## tetragonal AuFeI4 (I-4)
DFT (PBEsol) results
remark: not the ground state
formation energy per atom: -0.26 eV atom⁻¹

## triclinic SScSe3TlZn (P1)
WC results
formation energy per atom: -0.75 eV atom⁻¹

## tetragonal CuRhTaZn (I-4m2)
r2SCAN meta-GGA results
formation energy per atom: -0.22 eV atom⁻¹

## orthorhombic Br3IRb4 (Cmmm)
r2SCAN meta-GGA results
formation energy per atom: -2.02 eV atom⁻¹

## KPt2As2 (I4/mmm)
r²SCAN+rVV10 results
formation energy per atom: -0.44 eV atom⁻¹

## monoclinic As3GaIn3P (Cm)
DFT (PBEsol) results
formation energy per atom: -0.21 eV atom⁻¹

## cubic CuIr2Sn (Fm-3m)
r2SCAN meta-GGA results
formation energy per atom: -0.03 eV atom⁻¹

## CoSr2I6 (C2/m)
SCAN+rVV10 results
remark: doubtful: it includes the strain energy of another functional's geometry
formation energy per atom: -1.54 eV atom⁻¹